Calculated properties

monoclinic Nb2O5 (space group P21/m) was studied in PBE+D3(BJ), where its shortest interatomic distance involving Nb equals 1.717 Å.
KNbCl6 (space group P21) was studied in PBE+D3(BJ), where its shortest interatomic distance involving Nb equals 2.361 Å.